Within DD-r²SCAN, an In dopant on a Hf site paired with a Nb dopant on a Hf site in monoclinic hafnium oxide (net spin 1 μB at charge -1 and 2 μB at charge -2, in a metastable form at charge -1) (remark: the pair isn't bound at some charges; such barriers missed their lab check, and real ones can be far lower) is found to have a classical capture barrier from the configuration-coordinate curves (electron capture at charge -1) of 0.08 eV and a Marcus capture barrier (electron capture at charge -1) of 0.07 eV.

the reaction AlH3(N(CH3)3)* → AlH2(N(CH3)3)* + H* on Al/Ni-terminated NiAl(110) precovered with 3.0 Me-amd per nm² (1.64 nm² cell, Me-amd: N,N'-dimethylacetamidinate) was studied in RPBE//rev-vdW-DF2 (remark: getting through the layer probably has a higher barrier; the reactant is unbound in this method, so this means little), where its activation barrier from the adsorbed reactant equals 2.35 eV.

Within r²SCAN on HSE06 geometries, a C dopant on a B site paired with a C dopant on a N site in boron nitride (BN) in F4̄3m (charge +1, spin 1/2, about Cs symmetry, nucleus: B with 3 N at 1.55 to 1.59 Å and 1 C at 1.60 Å, 1.6 Å from the atom with the most spin, mean of 2 alike) is found to have a quadrupole coupling eQVzz/h of ¹¹B of -1.06 MHz and a net spin on the atom (in its Voronoi cell) of 0.008 electrons.

Within BEEF-vdW on rescaled rev-vdW-DF2 geometries, inward diffusion of nitrogen at the Si-terminated (021) surface of C49 TiSi₂ (axes a < c < b, 1.2 N atoms/nm², from its most stable site up to 2.37 Å deep to that 2.37 to 4.73 Å deep) (remark: not checked against measurements; the real surface would probably be partly covered by its own adatoms) is found to have an overall barrier (without zero-point energy) of 1.54 eV.

Ga on As's site next to Mg on Ga's site in zinc-blende GaAs in F-43m (in its lowest form at each charge) was studied in hybrid DFT (HSE06) (remark: a charge isn't stable at this strain), where its transition level above the valence band top at -2% biaxial strain in the (001) plane in the most favourable orientation (+3/0) equals -0.112 eV, its transition level above the valence band top at +2% biaxial strain in the (001) plane in the most favourable orientation (+3/0) equals -0.085 eV, its transition level above the valence band top at -1% strain under uniaxial stress along [110] in the most favourable orientation (+3/0) equals -0.049 eV and its transition level above the valence band top at +1% strain under uniaxial stress along [110] in the most favourable orientation (+3/0) equals -0.010 eV.

Within HSE06 (partly with r²SCAN force constants) + T-matrix and Boltzmann transport, Co on C's site in 3C-SiC in F-43m (charge +2, 1 unpaired electron, Co relaxed off the site, like an interstitial beside a vacancy, no free-carrier scattering) (remark: the same calculation in r2SCAN missed its lab check on dopants that give free carriers; the defect's scattering is probably a little low; leaves out scattering by the defect's spin or reorientation; may not be converged in the phonon mesh; from a small supercell, whose images affect the defect strongly; rough, as a distortion around the defect is nearly unstable) is found to have a threshold defect concentration (lowering the lattice thermal conductivity at 300 K by 10%) of 1.5e+18 cm⁻³ and a threshold defect concentration (lowering the lattice thermal conductivity at 300 K by 50%) of 2.3e+19 cm⁻³.

Within r²SCAN-D4/SMD//B3LYP-D4 with no outer waters, the aqueous conversion of [Ta(C6H5O)(OH)5]⁻ (octahedral, singlet, ligand bound by 1 phenolic O) to [TaO(C6H5O)(OH)3]⁻ (square pyramidal, singlet, ligand bound by 1 phenolic O) (balanced by liquid water; ligand, in any protonation state: phenolate) (remark: not checked against measurements) is found to have a standard Gibbs energy change at 25 °C of 5.6 kJ/mol.

the fourth transition state in the aqueous cleavage of the Si-N bond of SiF2-NH in the ring SiF2NH(SiH2NH)3 (a cluster model of silicon nitride) by water (3 further explicit waters, in pure water, associative path; at this point: Si-N breaks) was studied in B3LYP-D4/C-PCM, where its Si-N distance (bond to the leaving group) equals 2.459 Å and its magnitude of the imaginary frequency equals 140 cm-1.